formula, symmetry, system, functional, change in volume [%]
Pb₂ZrNbO₆, #123, external pressure of 8 GPa, r2SCAN meta-GGA, -3.966
ilmenite-type MnSnO3, R-3, at 3 GPa, DFT (PBEsol), -1.859
ordered Cd₀.₅Hg₀.₅Te, #115, external pressure of 4 GPa, DFT (PBEsol), -7.625
Ir₂AgCuAl₁₂, #156, external pressure of 5 GPa, r2SCAN meta-GGA, -4.130
WC-type NbN, -, external pressure of 12 GPa, DFT (PBEsol), -3.263
NiAs-type MoN, #194, external pressure of 2.5 GPa, DFT (PBE), -0.707
TiGeSi₂O₈, #156, external pressure of 20 GPa, r2SCAN meta-GGA, -11.80
HfSiC₂, #186, external pressure of 5 GPa, DFT (PBEsol), -2.688